We ran r²SCAN on vanadium on the silicon sublattice at the Si core of a basal 90° Shockley partial in SiC [No. 186] (4H polytype, Burgers vector 1/3⟨1-100⟩, line along ⟨11-20⟩, glide plane (0001), core structure: glide set, with the double-period reconstruction, one defect per 12.3 Å of line) and found that its nearest-neighbour distance of V in the bulk, charge state 0 is 1.96 angstrom, its Lowdin charge of V, bulk defect in charge state 0 is 1.13 e, its Hirshfeld μ(V), bulk site, charge state 0 is 0.92 μ_B and its V_rel in bulk (charge state 0) is 3.9 Å^3.